We ran rVV10 on ScGeSe3 [Cmc21] and found that its density of states within about 0.2 eV of the Fermi energy is 0.337 states/eV per atom.
We ran BEEF-vdW on ordered Ba0.5Ca0.5ZnGe [No. 164] and found that its density of states within about 0.2 eV of the Fermi energy is 0.186 states/eV per atom.
When Zr4CN [No. 119] is calculated with WC, the density of states within about 0.2 eV of the Fermi energy is 0.567 states/eV per atom.
We ran GAM on Ta5W [P4/mmm] and found that its density of states within about 0.2 eV of the Fermi energy is 1.119 states/eV per atom.
We ran vdW-DF-cx on V2Rh3 intermetallic [No. 71] (at p = 12 GPa) and found that its density of states within about 0.2 eV of the Fermi energy is 1.026 states/eV per atom.
When TaMoSiC3 [No. 156] is calculated with r2SCAN+SOC, the density of states within about 0.2 eV of the Fermi energy is 0.472 states/eV per atom.
When Ti2Bi intermetallic [No. 139] ((100)-plane biaxial strain: +2%) is calculated with TPSS, the density of states within about 0.2 eV of the Fermi energy is 1.244 states/eV per atom.
We ran GGA-PBEsol on Ir2AuZn4 intermetallic [No. 65] and found that its density of states within about 0.2 eV of the Fermi energy is 0.271 states/eV per atom, its Hill shear modulus is 65.30 GPa, its E_VRH is 173.8 GPa, its VRH Poisson's ratio is 0.331, its isotropic aggregate V_P is 4.424 km/s and its isotropic aggregate V_S is 2.223 km/s.
When the hafnium rhodium silicide HfRhSi2 [No. 31] (at the lattice parameters of HfNiSi2) is calculated with HSE, the density of states within about 0.2 eV of the Fermi energy is 0.262 states/eV per atom.
We ran r2SCAN+rVV10 on RuCoAl intermetallic [No. 63] (+1.6% biaxial strain parallel to (001), zero out-of-plane strain) and found that its density of states within about 0.2 eV of the Fermi energy is 0.620 states/eV per atom, its spin polarization around the Fermi energy is -45.48 %, its maximum site-projected spin moment is 2.137 μ_B, its strain energy is 8.694 meV atom⁻¹ and its half-trace of the in-plane stress tensor (compression negative) is 6.596 GPa.
When Hf2Zr3Ga intermetallic [No. 123] is calculated with HSE12s+SOC, the density of states within about 0.2 eV of the Fermi energy is 0.946 states/eV per atom.
We ran r²SCAN on ordered SrCd2Al0.5In0.5Si [No. 5] (at the lattice parameters of Sr2Zn4AlInSi2) and found that its density of states within about 0.2 eV of the Fermi energy is 0.207 states/eV per atom.
We ran r²SCAN on Au3Ag2 intermetallic [No. 12] and found that its density of states within about 0.2 eV of the Fermi energy is 0.249 states/eV per atom.
We ran r²SCAN on MgNiP [P4/nmm] and found that its density of states within about 0.2 eV of the Fermi energy is 0.499 states/eV per atom, its Drude ħω_p (rms average over x, y and z) is 4.061 eV, its unscreened plasma energy in the basal plane is 4.314 eV, its ħω_p,c is 3.500 eV, its direction-averaged ρλ is 13.50 10⁻¹⁶ Ω m² and its ρ_0λ within the basal plane is 12.08 10⁻¹⁶ Ω m².
When Sc3Ir2Ag [Cmmm] (on the lattice of Sc3Ir2Cu) is calculated with GGA-PBEsol, the density of states within about 0.2 eV of the Fermi energy is 0.520 states/eV per atom, the Drude ħω_p (rms average over x, y and z) is 5.089 eV and the direction-averaged ρλ is 11.07 10⁻¹⁶ Ω m².
We ran DFT-LDA on Sr2Mg2PdPtSi4 [C222] (+0.75% biaxial strain in the (100) plane) and found that its density of states within about 0.2 eV of the Fermi energy is 0.313 states/eV per atom, its strain energy is 1.192 meV atom⁻¹ and its half-trace of the in-plane stress tensor (compression negative) is 1.420 GPa.
When damiaoite (PtIn2) (applied [110]–[001] shear of +3%) is calculated with GGA-PBEsol, the density of states within about 0.2 eV of the Fermi energy is 0.379 states/eV per atom, the average v_F is 11.31 10⁵ m/s, the strain energy is 1.853 meV atom⁻¹ and the shearing stress is 0.887 GPa.
We ran HSE06+D3(BJ) on the hafnium titanium telluride Hf2TiTe6 [No. 164] (+2% biaxial strain parallel to (0001), zero out-of-plane strain) and found that its density of states within about 0.2 eV of the Fermi energy is 0.214 states/eV per atom and its half-trace of the in-plane stress tensor (compression negative) is 1.994 GPa.
When MnZn3 (α) is measured, the ordered moment is 2.5 μB (for Mn, neutron diffraction). We ran r2SCAN+rVV10 on L12 MnZn3 [No. 221] (remark: not the ground state) and found that its density of states within about 0.2 eV of the Fermi energy is 0.468 states/eV per atom, its average v_F is 6.677 10⁵ m/s, its spin polarization around the Fermi energy is -43.15 % and its maximum site-projected spin moment is 3.598 μ_B.
We ran HISS on TiPS [P4/nmm] and found that its density of states within about 0.2 eV of the Fermi energy is 0.301 states/eV per atom.
We ran GGA-PBEsol on Ti4TaAg3 intermetallic [No. 123] and found that its density of states within about 0.2 eV of the Fermi energy is 1.181 states/eV per atom.
When Sr2Mg2SiGe [P4mm] is calculated with GGA-PBEsol, the density of states within about 0.2 eV of the Fermi energy is 0.106 states/eV per atom, the Hill shear modulus is 32.25 GPa, the E_VRH is 77.74 GPa, the C11 is 92.69 GPa, the C12 is 15.05 GPa and the C13 is 27.54 GPa.
We ran HSE03 on AgCu2Sn2 [P-6m2] and found that its density of states within about 0.2 eV of the Fermi energy is 0.324 states/eV per atom.
When Zr2Ir3Cd2 [R-3m] is calculated with DFT-LDA, the density of states within about 0.2 eV of the Fermi energy is 0.506 states/eV per atom.
We ran GGA-PBEsol on Zn2PtAg intermetallic [No. 123] and found that its density of states within about 0.2 eV of the Fermi energy is 0.279 states/eV per atom, its C11 is 253.5 GPa, its C12 is 73.36 GPa, its C13 is 133.6 GPa, its C33 is 239.5 GPa and its C44 is 68.93 GPa.
When MgMoAu2 intermetallic [No. 123] is calculated with LAK (remark: doubtful), the density of states within about 0.2 eV of the Fermi energy is 0.489 states/eV per atom.
We ran r²SCAN on Rh3ZnGa2 intermetallic [No. 123] and found that its density of states within about 0.2 eV of the Fermi energy is 0.210 states/eV per atom.
When LaIrGe3 [I4mm] is calculated with r2SCAN+rVV10, the density of states within about 0.2 eV of the Fermi energy is 0.275 states/eV per atom.
When A15 Ta3Sb is calculated with r²SCAN, the density of states within about 0.2 eV of the Fermi energy is 0.372 states/eV per atom.
We ran r²SCAN on ScSbSe [P4/nmm] (+1.5% uniaxial strain along [001]) and found that its density of states within about 0.2 eV of the Fermi energy is 0.410 states/eV per atom, its strain energy is 1.604 meV atom⁻¹ and its uniaxial tensile stress (negative in compression) is 1.445 GPa.
When WZr2S3Se3 [No. 156] is calculated with DFT-LDA, the density of states within about 0.2 eV of the Fermi energy is 0.255 states/eV per atom.
We ran GGA-PBEsol on tetragonal molybdenum dioxide and found that its density of states within about 0.2 eV of the Fermi energy is 0.545 states/eV per atom, its spin polarization around the Fermi energy is 36.39 % and its maximum site-projected spin moment is 1.198 μ_B.